When AlGaAg2Se4 [I-4] is calculated with HSEsol, the computed E_gap is 1.8 eV.

When Mo8IrSc7O32 [P2] is calculated with r2SCAN+U, the maximum magnetic moment on an individual atom is 0.53 μ_B, the saturation magnetic polarisation J_s is 0.00 T and the E(lowest non-FM order) − E(FM) is -3 meV per magnetic atom.

We ran r2SCAN on Ca6Y4CoNi15GaSi3 [P-1] and found that its average volume per atom is 16 A^3/atom.

We ran r2SCAN+rVV10, against HSE06's band edges on H in an interstitial position (H_i) in NbTaLi2O4 [Amm2] and found that its depth of the deepest CTL from the closest band edge is 0.86 eV, its donor level below the CBM is 0.86 eV and its defect acceptor level above the valence band edge is 1.92 eV.

When Li2MgCl4 [Fd-3m] (ion: Mg, by: vacancy, directions: 1) is calculated with a search for hops corrected in HSE06 (with a learned potential, which alone relaxed some or all structures), the Mg vacancy migration barrier along the lowest-energy path (HSE06) is 0.46 eV.

When Au2Ir2Cr3 [P2/m] is calculated with r2SCAN, the computed E_gap is 0.0 eV.

We ran r2SCAN+rVV10 on AlSeBr7 [Pc] and found that its formation enthalpy is -0.7 eV/atom.

When the (201) face of TiLa3O6 [Cmc2_1] is calculated with r2SCAN+U+rVV10, the surface energy is 1.0 J m-2.

When clinopyroxene-type VLiO3 is calculated with a learned potential, on slabs that it relaxed and DFT didn't, the area-weighted surface energy of the Wulff shape (MLIP-relaxed slabs, no DFT relaxation) is 0.49 J m-2, the percentage area of the dominant form in the equilibrium habit, from slabs optimised with a machine-learned interatomic potential and not DFT is 47 %, the Wulff shape flatness (MLIP-relaxed slabs, no DFT relaxation) is 1.04, the equilibrium morphology elongation (slabs optimised with an ML potential, not with DFT) is 1.28 and the Wulff particle sphericity Ψ (surface slabs relaxed by a machine-learning force field, not DFT) is 0.90.

When CsSc4Se4S2 [P2/m] is calculated with r2SCAN, the total magnetic moment per atom is 0.0 Bohr magnetons per atom.

We ran r2SCAN on TiSc3As4 [R-3m] (remark: the magnetic order is undecided) and found that its maximum magnetic moment on an individual atom is 0.27 μ_B, its saturation magnetic polarisation J_s is 0.00 T, its Fermi-level spin polarization magnitude is 0.00 % and its E(lowest non-FM order) − E(FM) is -1 meV per magnetic atom.

We ran r2SCAN on InAu3AgPd5 [C2/m] and found that its average volume per atom is 16 A^3/atom.

We ran r2SCAN+rVV10 on RbSc15Te16 [P-3m1] and found that its average volume per atom is 26 A^3/atom.

We ran r2SCAN on Ca11BaSi4Se10 [P2_1/m] and found that its formation enthalpy is -1.9 eV/atom.

We ran r2SCAN on Ti9Na2N12 [C2/m] and found that its rigidity modulus is 92 GPa and its Young's modulus is 230 GPa.

When In4ZnHgSe8 [F-43m] is calculated with r2SCAN+rVV10, the average volume per atom is 26 A^3/atom.

When GaN [R-3] is calculated with HSE06, the computed E_gap is 3.1 eV. In experiments on GaN (hexagonal, P63mc), the band gap is 3.4 eV.

When Ti2Au2AgLiO6 [C2] is calculated with HSE06, the computed E_g^dir is 1.98 eV and the computed band gap with SOC is 1.89 eV.

We ran r2SCAN on the (111) face of GaNiSc2 [Fm-3m] and found that its surface energy is 1.4 J m-2.

We ran r2SCAN on Ti6TaRu7 [R-3] and found that its average volume per atom is 15 A^3/atom.

We ran r2SCAN on the (211) face of Zn3MgLi4N4 [P-43m] and found that its surface energy is 1.4 J m-2.

We ran r2SCAN on MoO3 [P6_3] and found that its ρ is 3.99 g/cm3, its E_hull (compound itself excluded from the hull) is 8 meV per atom and its cohesive energy (E_coh) is 5.60 eV/atom. As measured, MoO3 (molybdite, Pnma) has a density of 4.72 g/cm³. As measured, MoO3 (orthorhombic, Pnma) has a cohesive energy of 2136 kJ/mol, or 5.535 eV per atom (atomization energy at 0 K).

When LiBaGaAl2N4 [P42/m] is calculated with r2SCAN+rVV10, the total magnetic moment per atom is 0.0 Bohr magnetons per atom.

We ran r2SCAN on Ruddlesden–Popper Ti3La2K2O10 and found that its total magnetic moment per atom is 0.0 Bohr magnetons per atom.